| crystal | system | method | magnetization integrated over the atomic spheres of the Ru at 14.7 fs [μB] | magnetization integrated over the atomic spheres of the Ru at 27.36 fs [μB] | magnetization integrated over the atomic spheres of the Ru at 44.26 fs [μB] | magnetization integrated over the atomic spheres of the Ru at 63.91 fs [μB] | magnetization integrated over the atomic spheres of the Ru at 83 fs [μB] | magnetization integrated over the atomic spheres of the Ru at 114.17 fs [μB] |
|---|---|---|---|---|---|---|---|---|
| bare RuAl(110) surface | recoil ejection of Ru from the surface, kick along the outward normal to the Ru atom, which has 4 Ru-Ru and 6 Ru-Al bonds to the surface and is outermost, 1.00 nm² cell at 0 K, one trajectory after a recoil of 7.863 eV | r2SCAN molecular dynamics | 1.02 | 1.89 | 2.46 | 2.74 | 2.86 | 3.00 |